{"compound": "MgSc3S", "space_group": "Cmcm, orthorhombic", "method": "r2SCAN meta-GGA", "crystallographic density Dx [g cm⁻³]": 2.853, "mean nearest-neighbour (NN) spacing [Å]": 2.640, "length of lattice vector a [Å]": 3.592, "lattice parameter b [Å]": 12.43, "length of lattice vector c [Å]": 9.966, "average of the 6 shortest interatomic distances from the S site [Å]": 2.520}
{"compound": "Ti3Pt2Ni", "space_group": "P21/m, monoclinic", "method": "DFT (PBEsol)", "crystallographic density Dx [g cm⁻³]": 11.18, "mean nearest-neighbour (NN) spacing [Å]": 2.567, "length of lattice vector a [Å]": 5.274, "lattice parameter b [Å]": 4.328, "length of lattice vector c [Å]": 7.814, "lattice angle β of the conventional cell [degrees]": 99.45}
{"compound": "Ba3PSb", "space_group": "Pmmn", "method": "HSE06 hybrid DFT", "crystallographic density Dx [g cm⁻³]": 4.689, "mean nearest-neighbour (NN) spacing [Å]": 3.282, "length of lattice vector a [Å]": 4.941, "lattice parameter b [Å]": 7.896, "length of lattice vector c [Å]": 10.25, "average of the 3 shortest interatomic distances from the Ba site [Å]": 3.297}
{"compound": "Ce2Ni4InSi3", "space_group": "P-4m2, tetragonal", "method": "r2SCAN meta-GGA", "crystallographic density Dx [g cm⁻³]": 7.329, "mean nearest-neighbour (NN) spacing [Å]": 2.496, "length of lattice vector a [Å]": 4.050, "length of lattice vector c [Å]": 9.861, "average of the 17 shortest interatomic distances from the Ce site [Å]": 3.158}
{"compound": "Mg3LuAl2N3O3", "space_group": "C2/m", "method": "r2SCAN meta-GGA", "crystallographic density Dx [g cm⁻³]": 5.519, "mean nearest-neighbour (NN) spacing [Å]": 2.028, "length of lattice vector a [Å]": 9.539, "lattice parameter b [Å]": 4.358, "length of lattice vector c [Å]": 6.009, "lattice angle β of the conventional cell [degrees]": 109.3}
{"compound": "Co2Sn3", "space_group": "P63/mmc", "method": "r2SCAN meta-GGA", "crystallographic density Dx [g cm⁻³]": 8.588, "mean nearest-neighbour (NN) spacing [Å]": 2.551, "length of lattice vector a [Å]": 4.093, "length of lattice vector c [Å]": 12.64, "average of the 8 shortest interatomic distances from the Co site [Å]": 2.627}
{"compound": "RuNi8", "space_group": "I4/mmm", "method": "DFT (PBEsol)", "crystallographic density Dx [g cm⁻³]": 9.780, "mean nearest-neighbour (NN) spacing [Å]": 2.462, "length of lattice vector a [Å]": 7.435, "length of lattice vector c [Å]": 3.506, "average of the 12 shortest interatomic distances from the Ni site [Å]": 2.477}
{"compound": "Pb3HgSe2Te2", "space_group": "R-3m, rhombohedral", "method": "r2SCAN meta-GGA", "crystallographic density Dx [g cm⁻³]": 8.429, "mean nearest-neighbour (NN) spacing [Å]": 3.092, "length of lattice vector a [Å]": 4.436, "length of lattice vector c [Å]": 42.84, "average of the 6 shortest interatomic distances from the Hg site [Å]": 2.971}
{"compound": "La2YAlO6", "space_group": "I4/m, tetragonal", "method": "r2SCAN meta-GGA", "crystallographic density Dx [g cm⁻³]": 6.281, "mean nearest-neighbour (NN) spacing [Å]": 2.050, "length of lattice vector a [Å]": 5.670, "length of lattice vector c [Å]": 8.055, "average of the 6 shortest interatomic distances from the Y site [Å]": 2.199}
{"compound": "Sc5P4Sb", "space_group": "R-3m", "method": "r2SCAN meta-GGA", "crystallographic density Dx [g cm⁻³]": 3.899, "mean nearest-neighbour (NN) spacing [Å]": 2.677, "length of lattice vector a [Å]": 3.809, "length of lattice vector c [Å]": 47.83, "average of the 6 shortest interatomic distances from the Sc site [Å]": 2.720}
{"compound": "Sc4NbGa3", "space_group": "I4/mmm, tetragonal", "method": "r2SCAN meta-GGA", "crystallographic density Dx [g cm⁻³]": 5.235, "mean nearest-neighbour (NN) spacing [Å]": 2.864, "length of lattice vector a [Å]": 4.702, "length of lattice vector c [Å]": 13.83, "average of the 14 shortest interatomic distances from the Sc site [Å]": 3.112}
{"compound": "A15 V3Ge", "system": "[110] axis strained uniaxially by -1.5%", "method": "r2SCAN meta-GGA", "crystallographic density Dx [g cm⁻³]": 7.075, "mean nearest-neighbour (NN) spacing [Å]": 2.422, "distance from germanium to the closest atom in its first coordination shell [Å]": 2.636, "longest Ge–neighbour distance in the first coordination sphere [Å]": 2.652, "average strain perpendicular to the loading direction [%]": 0.566}
{"compound": "antiperovskite Lu3AlC", "method": "r2SCAN meta-GGA", "crystallographic density Dx [g cm⁻³]": 8.857, "mean nearest-neighbour (NN) spacing [Å]": 2.560, "length of lattice vector a [Å]": 4.729, "average of the 12 shortest interatomic distances from the Al site [Å]": 3.344}
{"compound": "Mg2ZrSnN4", "space_group": "P2/m, monoclinic", "method": "r2SCAN meta-GGA", "crystallographic density Dx [g cm⁻³]": 5.756, "mean nearest-neighbour (NN) spacing [Å]": 2.223, "length of lattice vector a [Å]": 5.499, "lattice parameter b [Å]": 3.191, "length of lattice vector c [Å]": 5.502, "lattice angle β of the conventional cell [degrees]": 109.9}
{"compound": "TaZr2TiN2", "space_group": "Amm2, orthorhombic", "method": "r2SCAN meta-GGA", "crystallographic density Dx [g cm⁻³]": 8.398, "mean nearest-neighbour (NN) spacing [Å]": 2.154, "length of lattice vector a [Å]": 3.175, "lattice parameter b [Å]": 7.704, "length of lattice vector c [Å]": 7.101, "average of the 3 shortest interatomic distances from the Ta site [Å]": 2.170}
{"compound": "Mg2Al6N", "space_group": "Fm-3m, cubic", "method": "DFT (PBEsol)", "crystallographic density Dx [g cm⁻³]": 2.594, "mean nearest-neighbour (NN) spacing [Å]": 2.292, "length of lattice vector a [Å]": 8.315, "mean first-shell distance at the Al site [Å]": 2.106}